DFT (r2SCAN) run on amorphous InGaZnO4, In atom (with a share of the trapped electrons; neighbours O at 2.10, 2.11, 2.23 and 2.36 Å; nearest metal In at 2.70 Å; 1.76 Å from the defect) at an O vacancy (charge 0; the missing O was bonded to 2 In and 1 Zn; nearest metals In at 1.8 Å, In at 1.8 Å, Zn at 2.9 Å, Zn at 3.4 Å and Ga at 3.6 Å) (remark: a learned potential made the glass) finished: number of s electrons gained within the atom's sphere on introducing the defect = 0.12